Simulation summary

With DFT (r2SCAN), we obtain for GaMg3C [Pm-3m, no. 221] a softest optical mode frequency at q = 0 (negative if unstable) of 135.8 cm^-1, a λep of 0.418 and an electron MFP at 300 K of 10.32 nm.
With DFT (r2SCAN), we obtain for LuScIn2N4 [Cmmm] a softest optical mode frequency at q = 0 (negative if unstable) of 101.3 cm^-1.